bare Cu(100), reaction HfCp(NMe2)3 → Hf(NMe2)3* + C5H5* (HfCp(NMe2)3 = (cyclopentadienyl)tris(dimethylamido)hafnium), 1.01 nm² cell, gas at 10 Pa by transition-state theory on optB88-vdW//r2SCAN+rVV10 (remark: r2SCAN+rVV10 missed its lab check on sticking probabilities; a higher saddle may lie on the way; with estimated vibrations) -> log10 k_r (reverse reaction, k_r in s⁻¹) at 250 °C 0.9